Calculated properties

[r2SCAN] monoclinic Nb₃V₇O₂₀ in Cm: elastic shear modulus = 106 GPa, elastic modulus (E) = 273 GPa
[r²SCAN+rVV10] trigonal Na₂Li₂MgB₄ in P3̄m1: elastic shear modulus = 26 GPa, elastic modulus (E) = 65 GPa
[r²SCAN+rVV10] pilsenite (Bi₄Te₃): elastic shear modulus = 22 GPa, elastic modulus (E) = 55 GPa
[r²SCAN+U] tetragonal Cu₂Mg₇O₉ in I4/mmm: elastic shear modulus = 109 GPa, elastic modulus (E) = 267 GPa
[r2SCAN] tetragonal Y₂Mg₇Sn in P4/mmm: elastic shear modulus = 22 GPa, elastic modulus (E) = 56 GPa
[r2SCAN] orthorhombic Ni₅Pd in Cmmm: elastic shear modulus = 92 GPa, elastic modulus (E) = 240 GPa
[r²SCAN+rVV10] KTmZrSe4 in P2/c: elastic shear modulus = 19 GPa, elastic modulus (E) = 47 GPa
[r²SCAN+U] rhombohedral La₄MgFe₂O₁₂ in R3̄: elastic shear modulus = 62 GPa, elastic modulus (E) = 162 GPa
[r²SCAN+rVV10] tetragonal LiCuMgSiSe₄ in I4̄: elastic shear modulus = 21 GPa, elastic modulus (E) = 57 GPa
[r2SCAN] cubic NiGaSb in F4̄3m: elastic shear modulus = 35 GPa, elastic modulus (E) = 94 GPa
[r2SCAN] SrZrN2 in R-3m: elastic shear modulus = 117 GPa, elastic modulus (E) = 283 GPa
[r2SCAN] trigonal BiPtTe in P3m1: elastic shear modulus = 15 GPa, elastic modulus (E) = 40 GPa
[r2SCAN] monoclinic K₂Sn₂S₅ in C2/c: elastic shear modulus = 15 GPa, elastic modulus (E) = 39 GPa
[r2SCAN] NaSc2ZrO2N2 in R-3m, no spin: elastic shear modulus = 109 GPa, elastic modulus (E) = 264 GPa
[r2SCAN] orthorhombic La₂OsPtAl₂ in Pmc2₁: elastic shear modulus = 23 GPa, elastic modulus (E) = 63 GPa
[r2SCAN] orthorhombic Pt₂AlGe in Pmc2₁: elastic shear modulus = 63 GPa, elastic modulus (E) = 169 GPa